Simulation summary

fluorinated anatase TiO$_{2}$(101) at an F density of 10.3 per nm², top Ti atom (originally bonded to 4 O and 2 F) carrying 2 H (the surface has 2 F fewer), 1.16 nm² supercell by r²SCAN+rVV10 (remark: a state may be metastable) -> Bader charge of the Ti atom 2.13 e, total ligand charge from Bader analysis -0.75 e, Δz(Ti), outward positive -0.20 Å, shortest Ti–surface bond length 1.90 Å, remaining back-bond count of the Ti atom to the surface 4
luzonite Ga3AlAs4 [P-43m], interstitial Ti, an ordered alloy by r2SCAN -> titanium Bader net charge at a total defect charge of +2 1.24 e, titanium Bader net charge at a total defect charge of +1 1.07 e
Mg3CdTe4 [P-43m], Ti on Mg's site, an ordered alloy by r²SCAN+rVV10 -> titanium Bader net charge at a total defect charge of +2 1.56 e, titanium Bader net charge at a total defect charge of +1 1.48 e, titanium Bader net charge at a total defect charge of 0 1.26 e
stibnite antimony trisulfide [Pnma], Ti interstitial defect (Ti$_{\mathrm{i}}$) by r²SCAN+rVV10 (remark: this charge state isn't settled) -> titanium Bader net charge at a total defect charge of +4 1.79 e, titanium Bader net charge at a total defect charge of +3 1.65 e, titanium Bader net charge at a total defect charge of -3 1.55 e, titanium Bader net charge at a total defect charge of -4 1.58 e